Crystal  Space group  Theory  Calculated direct QP gap minus fundamental QP gap (G_0W_0, SOC included) [eV]
BaSe2  I4/mcm  G0W0@r2SCAN (with r2SCAN's spin-orbit coupling added)  0.58
MgIn2Te4  I-42m  G0W0@r2SCAN (with r2SCAN's spin-orbit coupling added)  0.00